Computed values

At the GGA-PBEsol level, B₂SbAs in Cm (ordered Cm structure with 44% unlike-atom pairs) shows an average volume per atom of 15.6 Å³/atom.